compound, method, remark, result
bilayer Al2Si2O5(OH)4, r2SCAN+rVV10, this method failed a lab check: normal stiffness, normal stiffness 94.7 GPa/nm
CrSiTe3 homobilayer, r2SCAN+rVV10, -, normal stiffness 41.2 GPa/nm; shear stiffness 12.6 GPa/nm; gap between the layers' outermost nuclei 3.538 Å
bilayer Bi4Te3Se3, r2SCAN+rVV10, -, normal stiffness 34.0 GPa/nm; shear stiffness 15.6 GPa/nm; gap between the layers' outermost nuclei 2.937 Å
InGeTe3 homobilayer, r2SCAN+rVV10, -, normal stiffness 39.0 GPa/nm; shear stiffness 12.2 GPa/nm; gap between the layers' outermost nuclei 3.425 Å
Ta3TeI7 homobilayer, r2SCAN+rVV10, this method failed a lab check: normal stiffness, normal stiffness 46.3 GPa/nm
bilayer MoCu2S4, r2SCAN+rVV10, -, normal stiffness 53.8 GPa/nm; shear stiffness 18.4 GPa/nm; gap between the layers' outermost nuclei 2.611 Å
bilayer NbSeS, r2SCAN+rVV10, -, normal stiffness 85.8 GPa/nm; shear stiffness 25.7 GPa/nm; gap between the layers' outermost nuclei 2.858 Å
bilayer ZrSe2, r2SCAN+rVV10, -, normal stiffness 60.1 GPa/nm; shear stiffness 17.4 GPa/nm; gap between the layers' outermost nuclei 3.065 Å
Mg2Al2Te5 homobilayer, r2SCAN+rVV10, -, normal stiffness 29.7 GPa/nm; shear stiffness 8.3 GPa/nm; gap between the layers' outermost nuclei 3.573 Å
NbOsS4 homobilayer, r2SCAN+rVV10, -, normal stiffness 74.1 GPa/nm; shear stiffness 21.2 GPa/nm; gap between the layers' outermost nuclei 2.546 Å
bilayer CrCl3 (space group 12), r2SCAN+rVV10, this method failed a lab check: normal stiffness, normal stiffness 49.3 GPa/nm
CuSe2Br homobilayer, r2SCAN+rVV10, this method failed a lab check: normal stiffness, normal stiffness 48.8 GPa/nm
Li2Pt(OH)6 homobilayer, r2SCAN+rVV10, this method failed a lab check: normal stiffness, normal stiffness 225.6 GPa/nm
ZrTe3 homobilayer, r2SCAN+rVV10, -, normal stiffness 53.7 GPa/nm; shear stiffness 13.7 GPa/nm; gap between the layers' outermost nuclei 3.311 Å
RhTeCl homobilayer, r2SCAN+rVV10, this method failed a lab check: normal stiffness, normal stiffness 45.6 GPa/nm
Sb2SeS2 homobilayer, r2SCAN+rVV10, -, normal stiffness 40.7 GPa/nm; shear stiffness 14.5 GPa/nm; gap between the layers' outermost nuclei 2.791 Å
Ta4Co2PdSe12 homobilayer, r2SCAN+rVV10, -, normal stiffness 65.8 GPa/nm; shear stiffness 16.9 GPa/nm; gap between the layers' outermost nuclei 1.274 Å
FeCl3 homobilayer, r2SCAN+rVV10, this method failed a lab check: normal stiffness, normal stiffness 46.7 GPa/nm
CrPSe3 homobilayer, r2SCAN+rVV10, -, normal stiffness 61.9 GPa/nm; shear stiffness 6.1 GPa/nm; gap between the layers' outermost nuclei 3.165 Å
SiAs homobilayer, r2SCAN+rVV10, this method failed a lab check: normal stiffness, normal stiffness 32.8 GPa/nm
FeCl2 homobilayer, r2SCAN+rVV10, this method failed a lab check: normal stiffness, normal stiffness 46.9 GPa/nm
InSb2S4Cl homobilayer, r2SCAN+rVV10, this method failed a lab check: normal stiffness, normal stiffness 87.8 GPa/nm
MoTe2 homobilayer, r2SCAN+rVV10, -, normal stiffness 59.8 GPa/nm; shear stiffness 26.0 GPa/nm; gap between the layers' outermost nuclei 3.509 Å